First-principles data

cubic ordered GaAs0.75P0.25 in P-43m, gap: own, wavelength: 589, thickness: 500 by PBE with spin-orbit coupling, by independent particles and with the shift to r2SCAN's gap, where absorption reaches 1 per μm -> absorption onset (α = 1 μm⁻¹) with SOC 1.28 eV